Computed values

At the DFT (PBE) level, AlGa2As2Sb (#156) shows a C44 of 31.05 GPa, a Poisson's ratio (Voigt–Reuss–Hill average) of 0.246, a Vickers hardness (empirical model) of 5.135 GPa, a polycrystalline P-wave velocity of 4.636 km s⁻¹, a polycrystalline shear wave velocity of 2.689 km s⁻¹ and a θ_D from the mean sound velocity of 300.8 K.
According to DFT (PBE), FeNiO2 (P3m1) (-1.2% biaxial strain in the (0001) plane) has a highest spin magnetic moment among all atomic sites of 3.628 μB and an average in-plane stress (tensile positive) of -3.274 GPa.